Computed values

## Fe4Sb3AsS4 (space group P1)
PBEsol results
volume: 15.5 Å³ per atom

## zincblende AlP(110) surface (space group F-43m), slab thickness = 11.6 Å
HSE06@PBE results
calculated band gap: 1.96 eV
lab value: bulk AlP (F-43m): band gap = 2.52 eV (0 K, indirect)

## CrTaO4(010) surface (space group Cmmm), slab thickness = 13.1 Å
PET-OMat-S (machine-learned potential) results
surface energy: 0.58 J/m²

## AgNaBr2 (space group R-3m), I incorporated on the Br sublattice, substituted fraction x = 1/14
PBE results
calculated widest gap near the Fermi level: 2.126 eV
calculated gap between filled and empty levels: 2.126 eV

## MoSSe (space group Imm2), two-dimensional structure, N = 2 layers
optB88-vdW results
hole mass (harmonic mean over directions): 1.157 m_e

## W2MoS4Se2, two-dimensional structure
revTPSS results
electron affinity: 3.79 eV

## KMn2As2 (space group I4/mmm)
r2SCAN results
largest spin moment on one atom: 3.517 μB

## CoCuSn2 (space group P-3m1), (11-20) surface, 4.0 Å film
MACE-MPA-0 (machine-learned potential) results
surface energy: 0.92 J/m²